Simulation summary

crystal & method & remark & result \\
\hline
gas-phase reaction [CaCl2]2 → 2 CaCl2 & PBE0-D3(BJ) & not checked against measurements & dissociation enthalpy (T = 298 K) 217.6 kJ mol⁻¹; reaction entropy change at 298 K, 1 bar 162 J/(mol K) \\
gas-phase reaction [ZnCl2]2 → 2 ZnCl2 & ωB97M(2)//PBE0-D3(BJ) & not checked against measurements & dissociation enthalpy (T = 298 K) 85.1 kJ mol⁻¹ \\
gas-phase reaction [TaCl5]2 → 2 TaCl5 & r2SCAN-D4//PBE0-D3(BJ) & not checked against measurements & dissociation enthalpy (T = 298 K) 49.3 kJ mol⁻¹ \\
the gas-phase reaction [BMe2(OMe)]2 → 2 BMe2(OMe) & ωB97M(2)//PBE0-D3(BJ) & not checked against measurements & dissociation enthalpy (T = 298 K) 24.9 kJ mol⁻¹ \\
gas-phase reaction [ZnMe(OiPr)]2 → 2 ZnMe(OiPr) & ωB97M-V//PBE0-D3(BJ) & not checked against measurements & dissociation enthalpy (T = 298 K) 156.1 kJ mol⁻¹; Gibbs free energy change of the reaction at 298 K and 1 bar 101 kJ mol⁻¹; Gibbs free energy change of the reaction at 500 K and 1 bar 61 kJ mol⁻¹; Gibbs free energy change of the reaction at 700 K and 1 bar 21 kJ mol⁻¹ \\
gas-phase reaction [GaH2Me]2 → 2 GaH2Me & ωB97M(2)//PBE0-D3(BJ) & not checked against measurements & dissociation enthalpy (T = 298 K) 102.0 kJ mol⁻¹ \\
the gas-phase reaction [CdCl2]2 → 2 CdCl2 & ωB97M-V//PBE0-D3(BJ) & not checked against measurements & dissociation enthalpy (T = 298 K) 92.9 kJ mol⁻¹; Gibbs free energy change of the reaction at 298 K and 1 bar 54 kJ mol⁻¹; Gibbs free energy change of the reaction at 500 K and 1 bar 26 kJ mol⁻¹; Gibbs free energy change of the reaction at 700 K and 1 bar -2 kJ mol⁻¹ \\
gas-phase reaction [In(SH)3]2 → 2 In(SH)3 & r2SCAN-D4//PBE0-D3(BJ) & not checked against measurements & dissociation enthalpy (T = 298 K) 115.5 kJ mol⁻¹ \\
gas-phase reaction [V(iPr)4]2 → 2 V(iPr)4 & PBE0-D3(BJ) & not checked against measurements; a ground state's spin is unsure; the dimer is a loose pair & dissociation enthalpy (T = 298 K) 17.3 kJ mol⁻¹; reaction entropy change at 298 K, 1 bar 186 J/(mol K) \\
the gas-phase reaction [InMe2(OiPr)]2 → 2 InMe2(OiPr) & ωB97M-V//PBE0-D3(BJ) & not checked against measurements & dissociation enthalpy (T = 298 K) 217.4 kJ mol⁻¹; Gibbs free energy change of the reaction at 298 K and 1 bar 151 kJ mol⁻¹; Gibbs free energy change of the reaction at 500 K and 1 bar 105 kJ mol⁻¹; Gibbs free energy change of the reaction at 700 K and 1 bar 60 kJ mol⁻¹ \\
gas-phase reaction [Y(NH2)3]2 → 2 Y(NH2)3 & CCSD(T)//PBE0-D3(BJ) & not checked against measurements & dissociation enthalpy (T = 298 K) 292.2 kJ mol⁻¹ \\
the gas-phase reaction [B(iBu)3]2 → 2 B(iBu)3 & r2SCAN-D4//PBE0-D3(BJ) & not checked against measurements; the dimer is a loose pair & dissociation enthalpy (T = 298 K) 26.0 kJ mol⁻¹ \\
the gas-phase reaction [B(OiPr)3]2 → 2 B(OiPr)3 & ωB97M-V//PBE0-D3(BJ) & not checked against measurements; the dimer is a loose pair & dissociation enthalpy (T = 298 K) 33.2 kJ mol⁻¹; Gibbs free energy change of the reaction at 298 K and 1 bar -24 kJ mol⁻¹; Gibbs free energy change of the reaction at 500 K and 1 bar -67 kJ mol⁻¹; Gibbs free energy change of the reaction at 700 K and 1 bar -110 kJ mol⁻¹ \\
gas-phase reaction [Mg(NH2)2]2 → 2 Mg(NH2)2 & PBE0-D3(BJ) & not checked against measurements & dissociation enthalpy (T = 298 K) 259.4 kJ mol⁻¹; reaction entropy change at 298 K, 1 bar 180 J/(mol K) \\
gas-phase reaction [ZrCl4]2 → 2 ZrCl4 & ωB97M(2)//PBE0-D3(BJ) & not checked against measurements & dissociation enthalpy (T = 298 K) 45.4 kJ mol⁻¹ \\
gas-phase reaction [BH2(vinyl)]2 → 2 BH2(vinyl) & r2SCAN-D4//PBE0-D3(BJ) & not checked against measurements & dissociation enthalpy (T = 298 K) 137.2 kJ mol⁻¹ \\